Simulation summary

| Compound | Method | Remark | Ideal work of separation (W$_{sep}$) [J/m²] |
|---|---|---|---|
| cubic TaN(100)/orthorhombic Si$_{2}$N$_{2}$O(010) stack | r2SCAN+rVV10 | this method failed a lab check: work of separation | 2.35 |